* Cs2SnCl2At2 (space group I4/mmm): DFT (PBEsol) bulk modulus B$_0$ 15 GPa